Formula & Case & Theory & Remark & Result \\
\hline
SiH2Cl2 adsorbed on bare ZrN(100) & coverage 0.73 per nm², reacted: split into SiH2Cl (on Zr) and Cl (on Zr), 1 Si-Cl bond opened & r2SCAN+rVV10 & this method missed its lab check; other products may be lower & reactive adsorption energy from the gas (negative if exothermic) -3.24 eV \\
inward diffusion of H at the N-terminated ε-TaN(10-11) surface & 1.2 H atoms/nm², from its most stable site on the surface to that up to 2.15 Å deep, no tunneling & BEEF-vdW + harmonic transition-state theory on rescaled rev-vdW-DF2 geometries and vibrations & not checked against measurements & log10 of the rate constant in s⁻¹ (200 °C) -2.4; log10 of the rate constant in s⁻¹ (300 °C) 0.3; log10 of the rate constant in s⁻¹ (400 °C) 2.2 \\
bare Ru(0001) & O atom (bonded to C and Ru; O-C 1.27 Å, O-Ru 2.05 Å) of intact adsorbed Ru(acac)3, coverage 0.63 per nm² & r2SCAN+rVV10 & partly dissociated, with a bond stretched by over 18% & height above the adsorbate-free surface's top heavy atom 4.2 Å \\
Ir(Me-amd)(CO)2 adsorbed on Ir(111) precovered with 6.2 CN per nm² & 1.61 nm² cell, Me-amd: N,N'-dimethylacetamidinate & rev-vdW-DF2 & the layer rearranges into a higher form than its reference, and a lower one may exist; the search may have missed a lower arrangement of the layer & Ir-N bond length within the adsorbate 2.07 Å; longest C-N bond length within the adsorbate 1.45 Å; C-C bond length within the adsorbate 1.48 Å; longest Ir-C bond length within the adsorbate 1.93 Å; C-O bond length within the adsorbate 1.14 Å \\
MgZnO2(Pmc21):Al_Mg 12.5%, 2.6×10²¹ cm⁻³ & ordered alloy, periodic array of neutral dopants, at the undoped r2SCAN lattice, no spin-orbit coupling & TASK on r2SCAN geometries & not checked against measurements & dopant scattering potential for electrons (rms matrix element times cell volume, between states 0.96 Å⁻¹ apart and 1.88 eV from the band edge) 20 eV Å³ \\
hydroxylated hexagonal La2O3(0001), with 10.0 OH per nm² & etch step *La + *OH + HF(g) → *La-F + H2O(g) (HF turning OH into H2O), 1.20 nm² cell & HSE06-D3(BJ)//r2SCAN+rVV10 & not checked against measurements; a higher saddle may lie on the way; the saddle covers only a later part of the step; the surface has many forms, and lower ones may exist; the surface is metastable, as it has a lower form & activation barrier (from the start of the path) 0.45 eV; transition-state energy (relative to the separated reactants) -1.24 eV \\
the reaction CHCN* → CHC* + N* on Al/Cu-terminated θ-CuAl2(101) & - & RPBE//rev-vdW-DF2 & the surface itself rearranges & activation barrier from the adsorbed reactant 1.61 eV \\
elementary step Si2H6* → SiH3SiH2* + H* on the Si termination of tetragonal MoSi2(112) at 16.9 nm⁻² F precoverage & 1.24 nm² cell & r2SCAN+rVV10//rev-vdW-DF2 & the same calculation in rev-vdW-DF2 missed its lab check on clean surfaces' barriers; the surface itself rearranges; the layer rearranges into a higher form than its reference, and a lower one may exist; the layer has a lower arrangement that the search missed; may include a further rebuilding of the surface & reverse activation barrier from the separately adsorbed products 0.75 eV \\
SiO2(101) (α-cristobalite, 4.9 single silanols/nm²) & band of the Si-O stretch of O bonded to Hf and Si (mixed with the Hf-O stretch of O bonded to Hf and Si; one mode per cell) at the reacting site after the step O-Hf(NEtMe)(OH)2* + H2O → O-Hf(OH)3* + HNEtMe (earlier: Hf(NEtMe)4 binds at O-H and loses NEtMe as HNEtMe, then H2O replaces the grafted group's NEtMe with OH, releasing HNEtMe (twice)), 1.6 nm² cell & rev-vdW-DF2 & the product may have lower forms & mean length of the stretching bonds 1.621 Å \\
dimerized Si0.5Ge0.5(100) (2×1) precovered with one H per dimer atom and loaded with an additional 2.4 HCl per nm² & recoil ejection of Cl from the surface, kick along the outward normal to the Cl atom, which has 1 Cl-Si bond to the surface and is outermost, 1.22 nm² cell at 0 K, one trajectory after a recoil of 4.203 eV, the departing fragment being the kicked atoms with any ligands that hung on them, less any that have broken away & r2SCAN molecular dynamics & - & kinetic energy of the departing fragment along the normal (at 10.71 fs) 3.66 eV; kinetic energy of the departing fragment along the normal (at 23.46 fs) 2.51 eV; kinetic energy of the departing fragment along the normal (at 38.86 fs) 1.29 eV; kinetic energy of the departing fragment along the normal (at 69.66 fs) 0.10 eV; kinetic energy of the departing fragment along the normal (at 131.26 fs) 0.00 eV; kinetic energy of the departing fragment along the normal (at 243.46 fs) 0.02 eV \\
CdTe & Hf-on-Cd substitution (Hf(Cd)) & hybrid DFT (HSE06) & a further charge may be stable & highest stable charge 2 e; lowest stable charge 0.00 e \\
t-Hf0.25Zr0.75O2:Sc (P42/nmc) with 12.5% Sc on the cation sublattice and 3.12% charge-compensating V_O on the O sublattice & stress-free, one quasi-random Zr21Hf7Sc4O62 cell & DFT-LDA & not checked against measurements & mean optical permittivity 5.43 \\